La6BiSb3Te2 [P-1], neutral lanthanum vacancy (V_La) (next to 3 Sb and 3 Te), 36-atom cell by LDA => density of states within about 0.4 eV of the Fermi energy 0.275 states/eV per atom
Zr3CoAl3Sn2 [P-62m], (10-10)-oriented surface, 6.0 Å film by GGA-PBEsol => net magnetic moment μ 0.0 Bohr magnetons per atom
MgTiAuAg [F-43m], (110)-oriented surface, 4.6 Å film by r2SCAN+rVV10 => density of states within about 0.2 eV of the Fermi energy 0.883 states/eV per atom
C14 TiCr2 [P63/mmc], (10-10) surface, 4.2 Å film by r2SCAN+rVV10 => surface energy per unit area 3.3 J m⁻²
V7Co6 [R-3m] by MEAM (force field) (remark: without LO-TO splitting) => ω_max(Γ) 340 cm-1
TaW2Re4 [I4mm] by r²SCAN => average volume per atom 16 Å³/atom
NiCuZnAl [F-43m], (110)-oriented surface, 8.2 Å film by PET-OMat-S (machine-learned potential) => surface energy per unit area 1.3 J m⁻²
MgLaPd4In2 [R-3m], (11-20)-oriented surface, 11.3 Å film by GGA-PBEsol => density of states within about 0.2 eV of the Fermi energy 0.513 states/eV per atom
LaSc2Al2 [P4/mbm], (100)-oriented surface, 17.0 Å film by SevenNet-l3i5 (machine-learned potential) => surface energy per unit area 1.1 J m⁻²
A15 V3Ni, nickel-site antimony (Sb_Ni), 12.5% Sb by BLYP => density of states within about 0.4 eV of the Fermi energy 1.294 states/eV per atom
SrAg3Al2 [Cmcm], neutral silver vacancy (V_Ag) (8-fold site), 24-atom cell by r²SCAN => average outward relaxation of the first-neighbor shell around the defect -0.030 angstrom, largest displacement of a host atom 0.194 angstrom
Rb6HgS4 [P63mc], mercury-site thallium (Tl_Hg), 1 in 4 by r2SCAN+D3(BJ)-ATM => M_tot per cell 1 Bohr magnetons, maximum local spin moment 0.176 Bohr magnetons
La5Ag2Zn [I4/mcm], neutral La-on-Ag antisite, 32-atom cell by r²SCAN => average outward relaxation of the first-neighbor shell around the defect 0.085 angstrom, largest displacement of a host atom 0.286 angstrom
Zr6MoW3 [Amm2] by r²SCAN => mean interatomic distance between molybdenum and its 8 nearest neighbouring atoms 2.888 angstrom
211 MAX phase Ta2AlC, neutral boron at an interstitial site (B_i), 32-atom cell by GGA-PBEsol => largest displacement of a host atom 0.259 angstrom
CaYPt4Sn2 [P-6m2], (11-20)-oriented surface, 4.5 Å film by PET-MAD-S 1.6 (machine-learned potential) => surface energy per unit area 1.1 J m⁻²
hexagonal perovskite Ba5Ta4O15, tantalum-site lead (Pb_Ta) (3-fold site), 1 in 4 by r²SCAN => lattice parameter a 5.822 angstrom, cell length c 12.05 angstrom, average of the 3 shortest interatomic distances from the doping site 2.085 angstrom, volumetric strain based on volume per atom 2.469 %
YIr2 [P63/mmc] by TM => density of states within about 0.4 eV of the Fermi energy 0.609 states/eV per atom
ordered Ta0.5Nb0.5C [R-3m], carbon-site nitrogen (N_C) (next to 6 Ta), 6.25% N by r²SCAN => density of states within about 0.4 eV of the Fermi energy 0.319 states/eV per atom
BaSrPtSi [R3m] by r²SCAN => average volume per atom 35 Å³/atom
xenotime-type ScAsO4, (110)-oriented surface, 4.8 Å film by HSE06 => ionization potential (IP) 9.1 eV
Ba2SiSe2S3 [Cm] by AM05 (remark: doubtful: it includes the strain energy of another functional's geometry) => alloy formation enthalpy from the Cm parent compounds Ba2SiSe5 and Ba2SiS5 -17.78 meV per atom
YAlO3 [Pnma] by r2SCAN+D3(BJ)-ATM => formation energy per atom -3.7 eV per atom [measured: formation enthalpy = -1813.4 kJ/mol, or -3.7589 eV/atom (perovskite, 298 K)]
CaMg6Zn6 [P6/mmm], neutral calcium on the zinc site (Ca_Zn), 39-atom cell by r²SCAN => average outward relaxation of the first-neighbor shell around the defect 0.162 angstrom, largest displacement of a host atom 0.237 angstrom